Task: estimate the r²SCAN+rVV10 result for Gd3Te2Se2 in C2/m, no. 12.
Answer: heat of formation -1.89 eV/atom

Q: What does r²SCAN give for BaSr3In3 in R-3m, no. 166?
A: The electric field gradient Vzz at Ba is 6.45 ×10²¹ V/m², the asymmetry parameter of the electric field gradient at Ba is 0.00, the absolute value of eQV_zz/h at the barium nucleus is 36.8 MHz, the highest ν_NQR(Ba) is 18.4 MHz, the electric field gradient Vzz at Sr is 4.83 ×10²¹ V/m² and the asymmetry parameter of the electric field gradient at Sr is 0.18.

Task: estimate the r²SCAN+rVV10 result for La2PdSe3 in Pnma.
Answer: mean atoms-in-molecules (AIM) charge on La 1.79 e, mean atoms-in-molecules (AIM) charge on Pd -0.24 e and mean atoms-in-molecules (AIM) charge on Se -1.11 e

Task: estimate the r²SCAN result for Ni4Rh5 in I4/mmm, no. 139.
Answer: heat of formation 0.04 eV/atom

Task: estimate the r²SCAN result for CaFeOSe in Pnma, no. 62.
Answer: electric field gradient Vzz at Ca -3.07 ×10²¹ V/m², asymmetry parameter of the electric field gradient at Ca 0.42, absolute value of eQV_zz/h at the calcium nucleus 3.03 MHz, highest ν_NQR(Ca) 0.638 MHz, electric field gradient Vzz at Fe 5.59 ×10²¹ V/m² and asymmetry parameter of the electric field gradient at Fe 0.06

Q: What does r²SCAN+rVV10 give for C18H16IS8 in P-1?
A: The heat of formation is 0.07 eV/atom.

Q: What does r²SCAN give for Al2S3 in C2/m?
A: The mean atomic volume is 18.9 Å^3/atom.

Q: What does r²SCAN+U+rVV10 give for CsMnCl4 in C2/m, no. 12?
A: The E(VB) − E(VB−1) in the spin channel of the valence-band maximum is 0.02 eV.

Task: estimate the r²SCAN result for Pd2Zn in Pnma, no. 62.
Answer: avg. Im ε_inter for λ from 800 to 2500 nm 39

Task: estimate the r²SCAN+rVV10 result for SrPuCl6 in R-3, no. 148.
Answer: Pu–Cl nearest-neighbor distance 2.60 Å and Sr–Cl nearest-neighbor distance 2.90 Å

Q: What does r²SCAN give for Hf2CuSi in P2_1/m, no. 11?
A: The reflectivity at 450 nm is 35 %, the reflectivity at 550 nm is 46 %, the reflectivity at 633 nm is 49 % and the reflectivity at 650 nm is 50 %.

Q: What does r²SCAN give for BaZnIn4 in Cmcm, no. 63?
A: The mean atomic volume is 27.0 Å^3/atom.

Task: estimate the r²SCAN result for Mn2TaGa in P4/mmm, no. 123.
Answer: shear modulus G 70.5 GPa, tensile modulus 180 GPa, Poisson's ratio σ 0.28, density ρ 10.4 g/cm3, modulus of hydrostatic compression 135 GPa and Ranganathan–Ostoja-Starzewski anisotropy index 1.5

Q: What does r²SCAN+rVV10 give for Ga2BiAs in R3m, no. 160?
A: The n(Ga 4s) per atom summed over filled states is 1.1, the centroid of the occupied Ga 4s PDOS (EF = 0) is -7.15 eV, the n(Ga 4p) per atom summed over filled states is 1.9, the n(Bi 6s) per atom summed over filled states is 1.5, the centroid of the occupied Bi 6s PDOS (EF = 0) is -11.36 eV and the n(Bi 6p) per atom summed over filled states is 3.3.

Q: What does r²SCAN+rVV10 give for RbTbIn2I6 in R3, no. 146?
A: The conduction-band density-of-states effective mass is 5.0 m_e, the conduction band effective density of states Nc at room temperature is 2.8e+20 cm⁻³, the spacing of the two lowest CBs is 0.00 eV, the effective hole mass is 0.87 m_e, the hole density-of-states effective mass is 0.85 m_e and the effective density of states for holes at room temperature is 2e+19 cm⁻³.

Q: What does r²SCAN give for CaMg4Ag2 in Cmmm, no. 65?
A: The electronic density of states at the Fermi level N(EF) is 0.44 per eV per atom.

Q: What does r²SCAN give for Ba2Ta2O7 in C2/m?
A: The mean Bader basin volume V_Bader of Ba is 26.7 Å³, the mean Bader basin volume V_Bader of Ta is 12.5 Å³ and the mean Bader basin volume V_Bader of O is 20.6 Å³.

Task: estimate the r²SCAN+rVV10 result for Pb2SnCl8 in C2/m, no. 12.
Answer: Sn–Cl nearest-neighbor distance 2.37 Å and Pb–Cl nearest-neighbor distance 2.72 Å

Q: What does r²SCAN give for LuAgSn in P6_3mc, no. 186?
A: The CIE L* is 80, the CIE 1976 a* coordinate is -1, the colour coordinate b* is 8 and the chroma in the CIE L*a*b* colour space is 8.

Task: estimate the r²SCAN result for Nb5O12F in Pmma, no. 51.
Answer: mh* (∥ b) 1.2 m_e, hole effective mass along a 6.7 m_e and c-axis hole effective mass 13 m_e

Q: What does r²SCAN give for ordered Hf0.75Zr0.25Fe in P4/mmm, no. 123?
A: The shear modulus G is 77.1 GPa, the tensile modulus is 197 GPa, the Poisson's ratio σ is 0.28, the density ρ is 11.3 g/cm3, the modulus of hydrostatic compression is 146 GPa and the Ranganathan–Ostoja-Starzewski anisotropy index is 0.36.

Task: estimate the r²SCAN+rVV10 result for Fr5AgO2Te in P4/mmm.
Answer: energy separation ΔE to the next valence band 0.00 eV

Q: What does r²SCAN give for Pt5InSn in P4/mmm, no. 123?
A: The mean atomic volume is 17.5 Å^3/atom.

Q: What does r²SCAN give for SrZn2Ga in Amm2, no. 38?
A: The distance between nearest zinc atoms is 2.53 Å, the Zn–Ga nearest-neighbor distance is 2.60 Å and the Sr–Zn nearest-neighbor distance is 3.25 Å.

Task: estimate the r²SCAN+rVV10 result for C11H21O2P in P-1, no. 2.
Answer: electric field gradient Vzz at P -1.33 ×10²¹ V/m² and asymmetry parameter of the electric field gradient at P 0.18

Task: estimate the r²SCAN result for HfCuIn in P6_3mc, no. 186.
Answer: interband contribution to ε2 at 0.5 eV 2.1, interband contribution to ε2 at 0.75 eV 32, interband contribution to ε2 at 1 eV 25, interband contribution to ε2 at 1.25 eV 25, interband contribution to ε2 at 1.5 eV 32 and interband contribution to ε2 at 2 eV 16

Task: estimate the r²SCAN+rVV10 result for Rb2PbZrSe4 in P2/m, no. 10.
Answer: mean atomic volume 30.1 Å^3/atom

Task: estimate the r²SCAN result for Ag3Ga in Imm2.
Answer: free-carrier plasma frequency 7.43 eV, root-mean-square Fermi velocity 11.7 ×10⁵ m/s, λ × ρ0 10.9 ×10⁻¹⁶ Ω m², smallest intraband plasma frequency 7.20 eV, largest intraband plasma frequency 7.83 eV and resistivity–mean free path product along the best axis 9.41 ×10⁻¹⁶ Ω m²

Task: estimate the r²SCAN result for L12 lanthanum tristannide.
Answer: electric field gradient Vzz at La 0.00 ×10²¹ V/m², electric field gradient Vzz at Sn 17.2 ×10²¹ V/m² and asymmetry parameter of the electric field gradient at Sn 0.00

Q: What does r²SCAN give for MnRhSi in P-62m, no. 189?
A: The CIE L* is 73, the CIE 1976 a* coordinate is 3, the colour coordinate b* is -3 and the chroma in the CIE L*a*b* colour space is 4.

Q: What does r²SCAN+rVV10 give for BiSc4Te3 in Cmmm, no. 65?
A: The ħω_p (intraband, unscreened) is 4.18 eV, the lowest plasmon frequency is 16.77 eV, the percentage of solar radiation absorbed by an opaque slab is 57 %, the T_lum (film thickness 10 nm) is 52 %, the width of the energy range where the principal components of Re ε differ in sign is 0.00 eV and the avg. Im ε_inter for λ from 800 to 2500 nm is 5.4.

Q: What does r²SCAN+rVV10 give for Rb2AgH3 in Fmmm?
A: The effective mass of electrons along the crystallographic a axis is 0.25 m_e, the electron effective mass along b is 0.68 m_e and the me* along c is 0.73 m_e.